Simulation summary

Q: What does BEEF-vdW give for a Va_Al (q = 0) center in AlAu5Mg4 (space group P4/mmm) (40-atom cell, from the pure elements) (remark: doubtful: it includes the strain energy of another functional's geometry)?
A: The defect formation enthalpy ΔHf is 0.09 eV.

Q: What does PET-OMat-S (machine-learned potential) give for a neutral Si vacancy (next to 4 Fe) in Sr4Fe3IrSi4 (space group P-4m2) (24-atom cell, from the pure elements)?
A: The defect formation enthalpy ΔHf is 3.27 eV.

Q: What does hybrid DFT (HSE06) give for a Va_Ca (q = 0) center in AuPd3Ca2 (space group R-3m) (24-atom cell, from the pure elements) (remark: doubtful: it includes the strain energy of another functional's geometry)?
A: The defect formation enthalpy ΔHf is 1.65 eV.

Task: estimate the PET-MAD-S 1.6 (machine-learned potential) result for a Va_Ge (q = 0) center (site 3 of 10) in Ge10Si3C3 (space group P3m1) (48-atom cell, from the pure elements) (remark: doubtful: a label or description may not fit the structure that was computed).
Answer: defect formation enthalpy ΔHf 0.70 eV

Task: estimate the hybrid DFT (HSE06) result for a neutral Te vacancy (next to 6 Te) in SbTe5 (space group P2/m) (48-atom cell, Sb-rich) (remark: doubtful: it includes the strain energy of another functional's geometry).
Answer: defect formation enthalpy ΔHf 0.69 eV

Q: What does PET-MAD-S 1.6 (machine-learned potential) give for a Pt_La (q = 0) center (next to 3 Au and 10 Zn) in Zn4AuPtLa2 (space group Amm2) (32-atom cell, from the pure elements)?
A: The defect formation enthalpy ΔHf is 1.77 eV.

Q: What does PET-MAD-S 1.6 (machine-learned potential) give for a Ba_i (q = 0) center in AuAgBaS2 (space group C2/m) (30-atom cell, from the pure elements)?
A: The defect formation enthalpy ΔHf is 0.42 eV.

Task: estimate the rSCAN result for a Va_Nb (q = 0) center (site 2 of 4) in Nb2AsP (space group C2) (36-atom cell, from the pure elements) (remark: doubtful: it includes the strain energy of another functional's geometry).
Answer: defect formation enthalpy ΔHf 4.31 eV

Task: estimate the DFT-PBEsol result for a neutral P vacancy (next to 2 Al and 2 In) in In2Al2N3P (space group Pm) (32-atom cell, from the pure elements).
Answer: defect formation enthalpy ΔHf 0.70 eV

Q: What does PET-OMAD-S (machine-learned potential) give for a neutral S vacancy (site 6 of 7) in Nb2Mo2S7Se (space group P3m1) (36-atom cell, from the pure elements) (remark: doubtful: it includes the strain energy of another functional's geometry)?
A: The defect formation enthalpy ΔHf is 3.17 eV.

Q: What does DFT (r2SCAN) give for a Va_Au (q = 0) center (site 1 of 2) in Au3Zr (space group Pmmn) (32-atom cell, Zr-rich)?
A: The defect formation enthalpy ΔHf is 0.50 eV.

Task: estimate the DFT-PBEsol result for a Va_Al (q = 0) center (8-fold site) in Al3NiPt4Y2 (space group P-4m2) (30-atom cell, from the pure elements).
Answer: defect formation enthalpy ΔHf 2.46 eV